DFT results

Formula & Case & Theory & Remark & Segregation energy at the most stable site, relative to the most stable site in bulk Mo (negative = bound) [eV] \\
\hline
F at the Σ5 (210)[001] symmetric tilt grain boundary in bcc Mo & 1.13 solute atoms per nm² & RPBE & the same calculation in r2SCAN missed its lab check & -2.45 \\